Simulation summary

film of Ag (100) on ZnGa<sub>2</sub>Te<sub>4</sub> (100) / r2SCAN+rVV10 / smallest cross-interface atomic separation 2.70 Å / interface dipole Δ -0.720 eV
film of Pd (111) on Zr<sub>2</sub>N<sub>2</sub>S (0001) / r2SCAN+rVV10 / smallest cross-interface atomic separation 2.07 Å / interface dipole Δ 0.854 eV
film of V<sub>3</sub>Sb (100) on SnO<sub>2</sub> (100) / r2SCAN+rVV10 / smallest cross-interface atomic separation 1.79 Å / interface dipole Δ -2.47 eV
film of Zr<sub>5</sub>Si<sub>3</sub> (0001) on trigonal Pr<sub>2</sub>O<sub>3</sub> (0001) / r2SCAN+rVV10 / smallest cross-interface atomic separation 2.06 Å / interface dipole Δ 0.917 eV